Simulation summary

Hg$_2$Mg$_3$S$_4$Se in R3m, rhombohedral was studied in DFT (r2SCAN), where its average volume per atom equals 24.7 Å3/atom. NbSSe in R3m, rhombohedral was studied in rVV10, where its average volume per atom equals 21.5 Å3/atom. Within r2SCAN+D3(BJ), VNi2Te6 in C2/m (at 1.5 GPa) is found to have an average volume per atom of 24.1 Å3/atom. CsNaO2 in C2/c was studied in DFT (PBEsol), where its average volume per atom equals 20.2 Å3/atom.